{"formula": "Si2Ge2C", "sg": "Cm", "xc": "PBE", "remark": "doubtful: the result may have an error that comes from the set-up or the analysis", "average Si-site bond length (first coordination sphere) [Å]": 2.245}
{"formula": "SiPS3", "sg": "Pc", "xc": "r2SCAN+rVV10", "average Si-site bond length (first coordination sphere) [Å]": 2.468}